Computed values

We ran HSE06 on r2SCAN+rVV10 geometries on polar o-HfO2 with 6.25% of the cations replaced by Sc and 1.56% of the O sites left vacant as compensation ((111) film at +2% biaxial strain, one quasi-random Hf30Sc2O63 cell, uniform polarization reversal with the polar and spacer layers swapping roles) (remark: not checked against measurements; may be too low, as this method's own top may lie elsewhere; another path to the same state is lower) and found that its switching barrier is 42.2 meV per formula unit.

When the protonolysis reaction Hf(OH)3I(g) + H2O(g) → Hf(OH)4(g) + HI(g) is calculated with ωB97M-V//ωB97X-D3(BJ), the Eckart tunneling factor at the highest transition state (100 °C) is 1, the Eckart tunneling factor at the highest transition state (200 °C) is 1, the Eckart tunneling factor at the highest transition state (300 °C) is 1 and the Eckart tunneling factor at the highest transition state (400 °C) is 1.

We ran PBEsol on rescaled r2SCAN geometries on one He atom captured by the Mo monovacancy in trimolybdenum silicide (Pm-3n, No. 223) (remark: not checked against measurements) and found that its log10 of the vacancies per host atom needed to trap half of the He (100 °C) is -55.2, its log10 of the vacancies per host atom needed to trap half of the He (400 °C) is -30.6 and its log10 of the vacancies per host atom needed to trap half of the He (800 °C) is -19.2.

When the aqueous ligand substitution [WO2(C2O4)(OH)(H2O)]⁻ + C2H2O4 → [WO2(C2HO4)(C2O4)(H2O)]⁻ + H2O (ligand, in any protonation state: oxalate) is calculated with ωB97M-V/SMD//B3LYP-D4 with 12 explicit outer waters plus a DLPNO-CCSD(T) correction found without them (remark: not checked against measurements, and ωB97M-V/SMD's mean absolute error on binding constants is 2.5 log units; a structure keeps a stray imaginary mode; a species may have a lower form), the log10 of the equilibrium constant at 25 °C is -5.4.

We ran HSE06 on a missing arsenic atom complexed with substitutional zinc on the gallium site (v_As–Zn_Ga) in zincblende gallium(III) arsenide (net spin 1 μB at charge -1 and 0 μB at charge -2) (remark: one charge is never the lowest (negative U)) and found that its mass-weighted displacement ΔQ between the charge states (-1/-2) is 8.39 amu^½ Å and its largest displacement of an atom between the charge states (-1/-2) is 0.73 Å.

When interstitial oxygen complexed with substitutional zirconium on the silicon site (O_i–Zr_Si) in alpha-quartz silicon dioxide (net spin 0 μB at charge 0 and 1 μB at charge -1) is calculated with DD-r2SCAN (remark: a lower electronic state was found; such values missed their lab check), the relaxation energy (charge 0, from the geometry of charge -1) is 3.39 eV, the Huang Rhys factor (charge 0, from the geometry of charge -1) is 81, the effective phonon energy (charge 0, along the 0/-1 configuration coordinate) is 39 meV, the relaxation energy (charge -1, from the geometry of charge 0) is 5.57 eV, the Huang Rhys factor (charge -1, from the geometry of charge 0) is 110 and the effective phonon energy (charge -1, along the 0/-1 configuration coordinate) is 47 meV.

When an O atom (bonded to 2 In and 1 Ga at 1.81 to 2.12 Å) in In-Ga-O in the amorphous phase (In:Ga at. ratio 2:1) (defect-free, quenched sample 3) is calculated with r2SCAN with semicore states (remark: such values missed their lab check; a learned potential made the glass), the quadrupole coupling C_Q of ¹⁷O is 5.36 MHz.

When the removal of one surface atom as SiO(g) on 4H-SiC(11-20), clean before adsorbing 29.8 O nm⁻² (1.07 nm² cell) is calculated with RPBE//r2SCAN+rVV10 (remark: not checked against measurements; a rebuilt layer, which a real surface needn't reach; an upper bound), the removal energy (at the easiest site found, with any ligands taken from the surface) is 4.67 eV.

When the reaction Ti(CH3CH(CH3)O)4* → Ti(CH3CH(CH3)O)3(CH3C(CH3)O)* + H* on Si-terminated C54-TiSi2(111) precovered with 2.8 CH3CH(CH3)O per nm² (1.82 nm² cell) is calculated with rev-vdW-DF2 (remark: the surface itself rearranges; the search may have missed a lower arrangement of the layer), the C-H distance in the transition state (breaking bond) is 2.12 Å, the magnitude of the transition state's imaginary frequency (rigid slab) is 135 cm-1, the net Bader charge on the adsorbate in the transition state is -0.35 e and the zero-point correction to the forward barrier is -0.20 eV.

When substitutional gallium on the zirconium site complexed with substitutional carbon on the oxygen site (Ga_Zr–C_O) in monoclinic zirconium dioxide (P21/c, No. 14) (charge 0, spin 1/2, on the O site with 3 Zr at a mean 2.09 Å, about C1 symmetry, nucleus: O with 1 C at 1.43 Å and 3 Zr at 2.17 to 2.30 Å, 1.43 Å from the atom with the most spin) is calculated with DD-PBE0 on HSE06 geometries (remark: this charge is never the stable one), the isotropic ¹⁷O hyperfine coupling a is -8.92 MHz, the axial ¹⁷O hyperfine coupling b (A∥ = a + 2b) is -15.0 MHz, the quadrupole coupling eQVzz/h of ¹⁷O is -6.39 MHz and the net spin on the atom (in its Voronoi cell) is 0.092 electrons.

We ran r2SCAN+rVV10//rev-vdW-DF2 on the reaction Ru(C6H6)(chd)* + O* → Ru(chd)* + cyclo[CH(O)CHCHCHCHCH]* on Ru(0001) precovered with 5.0 O per nm² (1.59 nm² cell, chd: 1,3-cyclohexadiene) (remark: the same calculation in rev-vdW-DF2 missed its lab check on clean surfaces' barriers; the clean surface's value is doubtful; only an estimate, as no saddle converged; the clean surface's cell may differ in width) and found that its energy of the transition state less that on the clean surface, both relative to the gas is 0.65 eV.

We ran LAK with a full core hole on r2SCAN geometries on an O atom (neighbours Zn at 1.91 Å (which has 4 O), Zn at 2.00 Å (4 O), Zn at 2.01 Å (4 O), In at 2.13 Å (4 O); 2.89 Å from the defect) at an O vacancy (charge 0; the missing O was bonded to 1 In and 2 Zn; nearest metals Zn at 1.4 Å, Zn at 1.7 Å, In at 1.9 Å, Zn at 3.4 Å and Zn at 3.5 Å) in In-Zn-O in the amorphous phase (In:Zn at. ratio 1:1) (remark: such values missed their lab check; a learned potential made the glass) and found that its shift of the onset of the O K-edge absorption (relative to the same atom without the defect) is 0.04 eV and its shift of the centroid of the O K-edge absorption (relative to the same atom without the defect) is -0.03 eV.

When the reaction Ni(tmeda)(C2H4)Cl* → Ni(tmeda)Cl* + C2H4* on Al-terminated Ni2Al3(10-11) (tmeda: tetramethylethylenediamine) is calculated with harmonic transition-state theory on r2SCAN+rVV10//rev-vdW-DF2 (remark: the same calculation in rev-vdW-DF2 missed its lab check on barriers; the saddle has no imaginary mode on a rigid slab), the log10 of the forward rate constant in s⁻¹ (200 °C) is 12.2, the log10 of the forward rate constant in s⁻¹ (300 °C) is 12.3, the log10 of the forward rate constant in s⁻¹ (400 °C) is 12.3 and the log10 of the backward rate constant in s⁻¹ (300 °C, per site at unit coverages) is -5.5.

When Nb_Ga-substituted α-Ga2O3 (R-3c) at an Nb fraction of 1.56% on the Ga site, 6.5×10²⁰ cm⁻³ (periodic array of neutral dopants, at the undoped r2SCAN lattice) is calculated with r²SCAN (remark: not checked against measurements; dopant states pin the Fermi level, so the carrier count is an estimate), the change from spin-orbit coupling in the Fermi level's depth in the band (undoped host with as many electrons in rigid bands) is 0.000 eV.

When an In atom (bonded to 6 O; 3.29 Å from the defect) at interstitial H (charge -1; as H on metal; nearest metals Zn at 1.7 Å, Ga at 2.0 Å, In at 2.2 Å, In at 2.3 Å and Zn at 2.9 Å) in amorphous In-Ga-Zn oxide (In:Ga:Zn = 2:3:1) is calculated with r²SCAN (remark: such values missed their lab check, which had only other elements; a learned potential made the glass; usually not the lowest form at this charge), the quadrupole coupling C_Q of ¹¹⁵In is 182 MHz and the field-gradient asymmetry η is 0.42.

When the band of the rock of CH2 bonded to C and Si (mixed with the rock of CH2 bonded to two C; one mode per cell) at the reacting site after the step N-H* + Si(nPr)(OMe)3 → N-Si(nPr)(OMe)2* + MeOH on (0001) surface of β-Si3N4 bearing 6.0 NH2 and 6.0 NH per square nanometer (1.5 nm² cell) is calculated with r2SCAN+rVV10 (remark: such values missed their lab check in r2SCAN+rVV10; the product may have lower forms), the harmonic wavenumber is 681 cm-1.